AgInGa11 in C2/m, no. 12 by DFT (r2SCAN) → colour CIELAB (L*) 94, colour CIELAB (a*) 0.00, colour CIELAB (b*) 0.00, colour CIELAB (C*) 0.00
Li4MnIrO6 in C2, no. 5 by r2SCAN+U shifted to the HSE06 gap → refractive index at long wavelengths 2.34, electronic permittivity 5.47, refractive index at 589 nm 2.46, birefringence at long wavelengths 0.285, birefringence at 589 nm 0.434, onset of direct absorption at 1 per μm 1.81 eV
Zr2PdGa3 in P6_3/mmc, no. 194 by DFT (r2SCAN) (remark: metallic, and in good metals electrons carry most of the heat) → bulk over shear modulus 1.88, longitudinal sound speed 5.34 km/s, transverse sound speed 2.98 km/s, mean sound speed 3.32 km/s, Debye temperature 384 K, minimum lattice thermal conductivity 0.95 W/(m K)
beta-MoB by DFT (r2SCAN) → computed band gap 0.00 eV [experimental value: band gap = 0 eV (β, metallic, no gap)]
Rh4Zn3Ge in I4/mmm, no. 139 by DFT (r2SCAN) → plasma frequency 5.74 eV, rms Fermi velocity 7.68 ×10⁵ m/s, resistivity times mean free path 12.2 ×10⁻¹⁶ Ω m², lowest plasma frequency 5.47 eV, highest plasma frequency 5.87 eV, resistivity times mean free path along best axis 11.7 ×10⁻¹⁶ Ω m²
Hf4AlSi in I422, no. 97 by DFT (r2SCAN) → elastic constant (C11) 215 GPa, elastic constant (C12) 90.3 GPa, elastic constant (C13) 79.3 GPa, elastic constant (C33) 263 GPa, elastic constant (C44) 109 GPa, elastic constant (C66) 80.5 GPa
BaBSe3 in C2/m, no. 12 by r2SCAN+rVV10 → bulk modulus 24 GPa
KNaCe2Br8 in P2/m by r2SCAN+U shifted to the HSE06 gap → onset of direct absorption at 1 per μm 5.83 eV, computed onset above band gap 1.17 eV, onset of direct absorption at 10 per μm 6.76 eV, direct absorption at 589 nm 0.00 per μm, efficiency of an ideal solar cell 0.5 μm thick by direct absorption 0.0 %
Sc4Ru2GaSn in R-3m by DFT (r2SCAN) → nearest neighbours (Sc–Ga) 2.79 Å, nearest neighbours (Sc–Ru) 2.80 Å, nearest neighbours (Sc–Sn) 2.90 Å
Cs3Ni2Cl8 in C2 by r2SCAN+U+rVV10 → nearest neighbours (Ni–Cl) 2.21 Å, nearest neighbours (Cs–Cl) 3.42 Å
MnAuF6 in C2/c, no. 15 by r2SCAN+U → bulk modulus 37 GPa
CsMn(CN)3 in Fm-3m, no. 225 by DFT (r2SCAN) → interband ε2 (0.5 eV) 0.11, interband ε2 (0.75 eV) 0.35, interband ε2 (1 eV) 7.3, interband ε2 (1.25 eV) 3.8, interband ε2 (1.5 eV) 1.1, interband ε2 (2 eV) 0.17
Pd2PtZn5 in I4/mmm by DFT (r2SCAN) → elastic constant (C11) 202 GPa, elastic constant (C12) 118 GPa, elastic constant (C13) 136 GPa, elastic constant (C33) 177 GPa, elastic constant (C44) 76.7 GPa, elastic constant (C66) 49.6 GPa
Zr7Bi4 in C2/m by DFT (r2SCAN) → mean Bader charge (Zr) 0.90 e, mean Bader charge (Bi) -1.58 e
Mg6PdIn2 in P-62m, no. 189 by DFT (r2SCAN) → quadrupole coupling size (In) 232 MHz, highest NQR line (In) 38.7 MHz
Y3Pt5Si in Imma, no. 74 by DFT (r2SCAN) → energy of formation -1.30 eV per atom